According to r²SCAN ΔSCF on r²SCAN+rVV10 geometries, a Fe atom (bonded to 10 C) of gaseous bis(cyclopentadienyl)iron (FeCp2) (in the isolated-molecule limit) (remark: less sure for a transition metal in a compound) has a core-level Fe 2p3/2 binding-energy shift (relative to Fe bonded to 5 C in gaseous Fe(CO)5) of -2.90 eV, an initial-state part of the Fe 2p3/2 shift (relative to Fe bonded to 5 C in gaseous Fe(CO)5) of -2.91 eV and a final-state (screening) part of the Fe 2p3/2 shift (relative to Fe bonded to 5 C in gaseous Fe(CO)5) of 0.01 eV.